Within r²SCAN, GaAsSSe3 (space group P1, No. 1) is found to have a volume of 27 A^3/atom.